Q: What does ωB97M-V/SMD//B3LYP-D4 with 12 explicit outer waters plus a DLPNO-CCSD(T) correction found without them give for aqueous [Ag(C₂O₄)(H₂O)₂]⁻ ⇌ [Ag(C₂O₄)(OH)]²⁻ + H₂O + H⁺ (ligand, in any protonation state: oxalate) (remark: the same calculation in ωB97M-V/SMD missed its lab check; the method's mean absolute error on like measurements is 1.9 log units)?
A: The pK_a at 25 °C is 9.4.

Task: estimate the HSE06 on r²SCAN geometries result for a Ga atom (bonded to 5 O; to 4 O without the defect; 3.85 Å from the defect) at an O vacancy holding two H (charge 0; as two H on metals; the missing O was bonded to 2 Ga; nearest metals Ga at 1.7 Å, Ga at 1.9 Å, Ga at 2.6 Å, In at 3.4 Å and In at 3.5 Å) in amorphous In-Ga oxide (In:Ga = 1:2) (remark: such values missed their lab check; a learned potential made the glass; includes a lasting rearrangement of the glass).
Answer: ⁷¹Ga QCC (C_Q) 16.8 MHz

Task: estimate the HSE06 on r²SCAN geometries result for an In atom (neighbours O at 2.09, 2.10, 2.14, 2.18 and 2.24 Å; nearest metal In at 3.17 Å; 2.1 Å from the defect) at an O vacancy (charge +2; the missing O was bonded to 4 In; nearest metals In at 2.1 Å, In at 2.4 Å, In at 2.6 Å, In at 3.1 Å and In at 3.1 Å) in a-InZnO (In:Zn = 5:1) (remark: such values missed their lab check, which had only other elements; a learned potential made the glass).
Answer: ¹¹⁵In quadrupolar coupling constant C_Q 172 MHz and asymmetry parameter η of the electric field gradient tensor 0.50

Q: What does PBEsol on rescaled r²SCAN geometries give for a pair of substitutional nickel (replacing ruthenium) and interstitial oxygen atoms in elemental ruthenium (Ru) (P6₃/mmc, no. 194) (96-site supercell) (remark: not checked against measurements; only an order of magnitude, with no vibrational entropy)?
A: The base-10 logarithm of the mass-action constant for pair formation at 100 °C (dilute solution, concentrations per host atom) is 9.9 and the base-10 logarithm of the mass-action constant for pair formation at 400 °C (dilute solution, concentrations per host atom) is 5.5.

Q: What does r²SCAN + T-matrix give for Y on Mg's site in MgO (Fm-3m) (charge +1) (remark: not checked against measurements; the defect's scattering is probably a little low; a charged defect's resonance can depend on the cell's size)?
A: The lowest resonance frequency in phonon scattering from the phase shifts, including broad resonances is 5.6 THz.

Task: estimate the r²SCAN+rVV10 result for a surface Si atom (bonded to 3 Co and 2 Si, and to I of the adsorbate; 0.1 Å below the adsorbate-free surface's top heavy atom; one of 2 alike) beside intact adsorbed SiI4 on adsorbate-free (111) surface of CoSi₂ with Si/Co/Si as its top three atomic layers (coverage 0.91 per nm²) (remark: at best metastable, as a reacted form is lower).
Answer: min. Si-Co bond distance 2.19 Å, longest Si–Co bond 2.31 Å, smallest bond length d(Si–Si) 2.51 Å, upper end of the Si–Si bond-length range 2.58 Å and interatomic distance of the Si-I bond (substrate to adsorbate) 2.72 Å

Task: estimate the rev-vdW-DF2 result for the band of the symmetric C-H stretch of CH3 bonded to O (3 modes per cell) at the reacting site after the step Si-H* + Hf(OMe)4 → Si-Hf(OMe)3* + MeOH on Si(100)-(2×1)-H phase with all dimers doubly occupied as H–Si–Si–H (1.2 nm² cell) (remark: the product may have lower forms).
Answer: intensity-weighted mean harmonic frequency 2905 1/cm

Q: What does HSE06 on r²SCAN geometries give for heavily oxygen-doped AlP (F-43m, 1.5×10²¹ dopant atoms/cm³ on 6.25% of the phosphorus sites) (periodic array of neutral dopants, at the undoped r2SCAN lattice, site symmetry 3m, no spin-orbit coupling) (remark: not checked against measurements)?
A: The computed E_g (undoped host) is 2.284 eV.

Task: estimate the B3LYP-D4/C-PCM result for the intermediate in the aqueous oxidation of the Si-H bond of Si(SiH3)2(OH)-H (a cluster model of silicon) by ClO⁻ (3 further explicit waters, etchant at 1 mol/L, multistep oxidation; at this point: adduct).
Answer: distance between the central Si and the leaving H 1.486 Å

Task: estimate the GGA-PBEsol result for the band of the rock of CH3 bonded to Si (the highest in wavenumber of 3 such; 3 modes per cell) at the reacting site after the step SiMe3(NMe2) → SiMe3* + NMe2* on bare Au(111) (1.2 nm² cell) (remark: such values missed their lab check in r2SCAN+rVV10; the real surface's full reconstruction is left out; the product may have lower forms).
Answer: intensity-weighted mean harmonic frequency 791 1/cm

Task: estimate the r²SCAN-D4//ωB97X-D3(BJ) result for the gas-phase dissociative ionization e⁻ + CoCp(CO)(SMe2) → CoCp(CO) + Me2S⁺ + 2 e⁻ (remark: not checked against measurements; the double hybrid and the other functionals disagree; a ground state's spin is unsure).
Answer: thermodynamic threshold energy at 0 K 9.50 eV

Task: estimate the r²SCAN+rVV10 result for RuCp2 adsorbed on fluorinated α-Al2O3(0001), with 5.1 terminal F and 5.1 bridging F per nm² (coverage 0.73 per nm², intact) (remark: a bond of the surface opens).
Answer: net Bader charge of the adsorbate 0.24 e and vacuum energy level shift on adsorption -2.67 eV